H interstitial defect in a low-density amorphous InGaZnO4 network (5.53 g cm⁻³) (H attached to both Ga (1.62 Å) and Zn (2.02 Å), 2.44 Å from the closest O, charge state q = -1) was studied in r2SCAN meta-GGA (remark: a learned potential made the glass; this method's wavenumbers just missed their lab check), where its highest harmonic wavenumber of H equals 1686 cm-1 and its Bader charge of the hydrogen atom equals -0.46 e.